r2SCAN gives V2TaRbO8 (space group Pnma) a b-axis electron effective mass of 1.4 m_0, a c-axis electron effective mass of 3.7 m_0 and an electron effective mass along a of 17 m_0.

r2SCAN predicts that BeCdSe2 (space group P-4m2) has an in-plane (ab) electron effective mass of 0.17 m_0 and a c-axis electron effective mass of 0.21 m_0.

r²SCAN+rVV10 predicts that K4AsBr (space group I4_1/amd) has an in-plane (ab) electron effective mass of 0.24 m_0 and a c-axis electron effective mass of 0.21 m_0.

r2SCAN gives Sr7H12Br2 (space group P-6) an in-plane (ab) electron effective mass of 3.6 m_0 and a c-axis electron effective mass of 2.4 m_0.

r²SCAN+U+rVV10 predicts that FeAgBr4 (space group P-42c) has an in-plane (ab) electron effective mass of 12 m_0.

r²SCAN+rVV10 predicts that C14H16CdCl4N2 (space group P2_1/c) has a c-axis electron effective mass of 3.2 m_0 and a b-axis electron effective mass of 3.8 m_0.

r²SCAN+U+rVV10 predicts that CrBa2KCl8 (space group P-1) has an electron mass 17° off the [1−11] direction of 34 m_0.

r²SCAN+U predicts that MoCrF5 (space group P2_1/c) has a b-axis electron effective mass of 3.2 m_0, an electron effective mass along a of 3.5 m_0 and a conduction-band effective mass normal to the (001) plane of 40 m_0.

r²SCAN+rVV10 predicts that U3GaCs3S8 (space group R-3m) has an in-plane (ab) electron effective mass of 4.7 m_0.

r2SCAN gives CeNaKF6 (space group P-3) an in-plane (ab) electron effective mass of 36 m_0.

r2SCAN gives CuTaO3F (space group P-1) an electron effective mass along a direction 7° from [001] of 7.8 m_0 and a me* (7° from a*) of 14 m_0.

r²SCAN+rVV10 predicts that SnRbBr2F (space group P2_1/m) has a b-axis electron effective mass of 0.29 m_0, an electron effective mass along a direction 20° from [001] of 0.72 m_0 and a me* (20° from a*) of 1.9 m_0.

r2SCAN predicts that PdRb2Te3O12 (space group R-3m) has an in-plane (ab) electron effective mass of 1.1 m_0 and a c-axis electron effective mass of 2.3 m_0.

r²SCAN+rVV10 gives TiRb2Se3 (space group P-1) an electron effective mass in a direction tilted 2 degrees from the a axis of 3.4 m_0 and an electron mass 3° off the [01−1] direction of 44 m_0.

r²SCAN+rVV10 predicts that C2H4CdIN5 (space group P21/c) has an electron effective mass in a direction tilted 18 degrees from the a axis of 0.58 m_0, a b-axis electron effective mass of 0.83 m_0 and an electron effective mass at 18° from c* of 1.4 m_0.

r²SCAN+U predicts that GaInCoO4 (space group Imma) has a c-axis electron effective mass of 0.26 m_0, an electron effective mass along a of 0.26 m_0 and a b-axis electron effective mass of 0.28 m_0.

r2SCAN predicts that MnSiN2 (space group Pna2_1) has a c-axis electron effective mass of 2.8 m_0, a b-axis electron effective mass of 3.5 m_0 and an electron effective mass along a of 4.1 m_0.

r²SCAN+rVV10 predicts that C14H15N5O4 (space group P-1) has an electron effective mass along a of 6.5 m_0.

r²SCAN+rVV10 gives UAc2Tl3Te6 (space group C2/m) an electron effective mass in a direction tilted 2 degrees from the a axis of 0.45 m_0, a b-axis electron effective mass of 0.73 m_0 and an electron effective mass at 2° from c* of 1.4 m_0.

r²SCAN+rVV10 gives ordered Ba2SiTe2.5Se1.5 (space group P1) an electron effective mass along a direction 3° from [001] of 0.37 m_0, an electron effective mass along a of 0.69 m_0 and an electron effective mass at 3° from the normal to the ac plane of 7.6 m_0.

r²SCAN+rVV10 gives Tl3Pb2US6 (space group C2/m) an electron effective mass along a of 3.3 m_0 and a b-axis electron effective mass of 6.6 m_0.

r²SCAN+U predicts that WMnZnO6 (space group P4_2nm) has an in-plane (ab) electron effective mass of 1.4 m_0 and a c-axis electron effective mass of 2.4 m_0.

r2SCAN gives TlNa2CsF6 (space group R3) an in-plane (ab) electron effective mass of 0.89 m_0 and a c-axis electron effective mass of 0.93 m_0.

r²SCAN+U predicts that Cr3Sr5O12Cl (space group P6_3) has an in-plane (ab) electron effective mass of 6.7 m_0 and a c-axis electron effective mass of 8.5 m_0.

r2SCAN gives CaBaSiO4 (space group P2_1/m) a b-axis electron effective mass of 0.49 m_0, an electron effective mass along a direction 2° from [001] of 0.66 m_0 and a me* (2° from a*) of 0.74 m_0.

r²SCAN+rVV10 gives SmLaK2Se4 (space group P2/m) an electron effective mass in a direction tilted 10 degrees from the a axis of 0.55 m_0, a b-axis electron effective mass of 0.58 m_0 and an electron effective mass at 10° from c* of 0.78 m_0.

r²SCAN+rVV10 predicts that C6H12O12·2H2O (space group P-1) has an electron mass 25° off the [111] direction of 0.55 m_0, an electron mass 9° off the [11−1] direction of 0.58 m_0 and an electron mass 17° off the [1−10] direction of 1.2 m_0.

r2SCAN gives Y2HfO5 (space group Pnma) a b-axis electron effective mass of 0.51 m_0, a c-axis electron effective mass of 0.60 m_0 and an electron effective mass along a of 0.62 m_0.

r2SCAN predicts that ZnCu2Sr2O2Se2 (space group I4/mmm) has an in-plane (ab) electron effective mass of 0.20 m_0 and a c-axis electron effective mass of 0.17 m_0.

r2SCAN gives PbNaRb3O4 (space group P2_1/c) a b-axis electron effective mass of 0.48 m_0, an electron mass 13° off the [10−1] direction of 0.50 m_0 and an electron mass 12° off the [101] direction of 0.51 m_0.

r²SCAN+rVV10 predicts that BeSb2F12 (space group P1) has an electron mass 11° off the [1−1−1] direction of 0.82 m_0, an electron effective mass in a direction tilted 10 degrees from the a axis of 0.93 m_0 and an electron effective mass at 28° from the normal to the ac plane of 0.96 m_0.

r²SCAN+rVV10 gives C4H18Cl6Hg3N2O2S2 (space group P-1) an electron mass 25° off the [110] direction of 0.92 m_0, an electron mass 27° off the [011] direction of 1.2 m_0 and an electron mass 13° off the [101] direction of 2.5 m_0.